Q: What does DFT (r2SCAN) give for a (111)-oriented cubic ZrRu3C surface in #221 (top layer ZrRu3, then C)?
A: The WF is 4.90 eV.

Q: What does DFT (r2SCAN) give for the (101) surface of Ce2CrN3 in Immm (ending in Ce over N)?
A: The WF is 2.09 eV.

Task: estimate the DFT (r2SCAN) result for the (101) surface of Ta6MoIr in I4/mmm (ending in half a plane of Ta over Ir).
Answer: WF 4.29 eV

Task: estimate the DFT (r2SCAN) result for a (101)-oriented tetragonal Fe4AgAl5 surface in #123 (top layer Fe, then Al).
Answer: WF 4.05 eV

Q: What does DFT (r2SCAN) give for a (100)-oriented cubic HoCu4Ag surface in #216 (top layer Ag, then 2 Cu)?
A: The WF is 4.27 eV.

Q: What does DFT (r2SCAN) give for a (0001)-oriented NiAs-type titanium monoantimonide surface in #194 (top layer a half layer of Sb, then Ti)?
A: The WF is 4.70 eV.

Q: What does DFT (r2SCAN) give for the (110) surface of Ho2Cu2In in P4/mbm (ending in Cu over Ho2Cu2)?
A: The WF is 4.17 eV.

Q: What does DFT (r2SCAN) give for the (10-11) surface of ScNi5 in P6/mmm (ending in half a plane of Ni over Ni and ScNi2)?
A: The WF is 4.28 eV.

Q: What does DFT (r2SCAN) give for a (110)-oriented cubic Sc6Sn2C surface in #225 (top layer a half layer of Sc, then Sc2Sn2C)?
A: The WF is 3.55 eV.

Task: estimate the DFT (r2SCAN) result for a (13-1)-oriented monoclinic Ag2Ni2AsO6 surface in #12 (top layer O, then 2 O).
Answer: WF 5.62 eV

Q: What does DFT (r2SCAN) give for a (0001)-oriented rhombohedral La11Mn3C18 surface in #148 (top layer La, then La9Mn3C18)?
A: The WF is 2.81 eV.

Q: What does DFT (r2SCAN) give for a (100)-oriented κ-Co3AlC surface (top layer CoAl, then Co2C)?
A: The WF is 4.67 eV.

Task: estimate the DFT (r2SCAN) result for a (010)-oriented orthorhombic Li2BaSi surface in #59 (top layer Li, then BaSi).
Answer: WF 2.47 eV

Q: What does DFT (r2SCAN) give for the (100) surface of SrMgPt in Pnma (ending in Sr over Mg)?
A: The WF is 2.51 eV.

Q: What does DFT (r2SCAN) give for a (011)-oriented orthorhombic HfZr2NiIr2Ga3 surface in #38 (top layer a half layer of Ga, then Ir and Zr)?
A: The WF is 4.31 eV.

Task: estimate the r²SCAN+rVV10 result for a (001)-oriented monoclinic BaSrAs6 surface in #8 (top layer Ba, then As).
Answer: WF 2.06 eV